r2SCAN molecular dynamics predicts that one impact of a neutral 25 eV Ar atom on clean α-Al2O3(0001) surface (incident along the normal, on a line that passes 0.74 Å from O 0.1 Å below the top and 1.36 Å from Al at the top, slab at 0 K) (remark: the total energy wasn't well conserved; one trajectory, not a mean) has a greatest recoil energy of any of the slab's Al atoms of 2.10 eV and a greatest recoil energy of any of the slab's O atoms of 4.80 eV.